We ran DFT (r2SCAN) on a (001)-oriented YMg2Pd surface in Cmcm, No. 63 (outermost layer Mg, subsurface YPd) and found that its mean tensile surface stress (τ11 + τ22)/2 is 1.2 N/m.
We ran r2SCAN+U on the (100) surface of Sr2CoGe2O7 in P-421m (ending in O over Sr) and found that its mean tensile surface stress (τ11 + τ22)/2 is 0.9 N/m.